{"compound": "hydroxylated rutile SnO2(110), with 4.7 terminal OH and 4.7 bridging OH per nm²", "system": "reaction O-H* + SnCl2 → O-SnCl* + HCl (first ligand exchange), 1.29 nm² cell", "method": "HSE06-D3(BJ)//r²SCAN+rVV10", "remark": "not checked against measurements; sensitive to the slab's thickness", "net reaction energy including product desorption, from separated reactants to separated products [eV]": -0.16, "E_rxn at the most stable site found (separated products vs. separated reactants) [eV]": -0.57, "energy change from separated reactants to products still adsorbed on the surface [eV]": -0.70, "energy needed to release the adsorbed product into the gas phase [eV]": 0.54}
{"compound": "W(110) with 7.1 nm⁻² of Cl added to the clean surface", "system": "one impact of a neutral 25 eV Ar atom, normal incidence aimed 1.48 Å from Cl and 0.57 Å from W, the first 1.9 Å above the top and the second at the top, slab at 0 K", "method": "r²SCAN molecular dynamics", "remark": "not checked against measurements; one trajectory, not a mean", "KE of reflected Ar [eV]": 6.21, "energy ratio E1/E0 of the scattered Ar projectile [%]": 24.8, "outgoing angle of the reflected argon atom with respect to the surface normal [deg]": 20, "scattering angle of reflected Ar relative to the incident direction [deg]": 160}